Calculated properties

Crystal	System	Functional	Remark	⁶⁷Zn quadrupole coupling constant (C_Q) [MHz]
amorphous indium-zinc oxide (1:5 In:Zn)	Zn atom (bonded to 4 O; 3.62 Å from the defect) at an O vacancy holding one H (charge -1; as H on metal; the missing O was bonded to 3 In; nearest metals In at 2.1 Å, In at 2.1 Å, In at 2.3 Å, In at 3.5 Å and Zn at 3.5 Å)	HSE06 on r2SCAN geometries	such values missed their lab check; a learned potential made the glass; it may ionize in a larger cell; metals trap two of the electrons, and in HSE06 such forms are almost never as stable as charge +1	-16.2